First-principles data

Task: estimate the GGA-PBE result for the barium tin oxide BaSnO2 (space group #160) (remark: doubtful).
Answer: nearest-neighbor distance averaged over all atoms 2.277 angstrom